Calculated properties

| compound | system | functional | remark | result |
|---|---|---|---|---|
| NiSi(010) (clean surface, Pnma indexing, b = shortest axis) | surface Ni atom (bonded to 4 Si, and to C of the adsorbate; level with the adsorbate-free surface's top heavy atom) beside reacted acetic acid (split into C2H3O (on Ni and Si) and OH (on Si)), coverage = 0.89/nm2 | r²SCAN ΔSCF on r²SCAN+rVV10 geometries | its lab check passed, but had no case like this; the thin slab distorts; the surface is metastable, as it has a lower form; its calibration, in a metal, may not carry over; other products may be lower | BE(Ni 2p3/2) relative to the Fermi edge with single-line experimental calibration 852.96 eV |
| clean (110) surface of NiAl | surface Ni atom (bonded to 6 Al and 4 Ni, and to C of the adsorbate; 0.1 Å below the adsorbate-free surface's top heavy atom) beside reacted acetic acid (split into C2H3O (on Al and Ni) and OH (on Al and Ni)), coverage = 1.08/nm2 | RPBE ΔSCF on r²SCAN+rVV10 geometries | its lab check passed, but had no case like this; other products may be lower | BE(Ni 2p3/2) relative to the Fermi edge with single-line experimental calibration 853.45 eV; Ni 2p3/2 binding energy shift relative to the substrate peak 0.58 eV |